Calculated properties

CdHgS2 in I-42d, +1.5% biaxial strain in the (100) plane, other dimensions held / HSE / mean distance to the nearest neighbour: 2.578 Å / shortest distance from S to its first shell of neighbours: 2.574 Å / longest distance from S to its first shell of neighbours: 2.590 Å
Li2O in P42/mnm, -0.75% uniaxial strain along [100] / HSE12s / calculated smallest direct gap: 5.496 eV